DFT results

[LDA] TaNi6In (space group P-6m2) (remark: doubtful: it includes the strain energy of another functional's geometry): heat of formation = -0.2 eV atom⁻¹
[r²SCAN] GaIn2BAs4 (space group P3m1): heat of formation = -0.1 eV atom⁻¹
[HSE06] cubic CoInZnZr (space group F4̄3m) (remark: doubtful: it includes the strain energy of another functional's geometry): heat of formation = -0.1 eV atom⁻¹
[LAK] trigonal AlFLi₂O₂ (space group P3̄m1): heat of formation = -3.1 eV atom⁻¹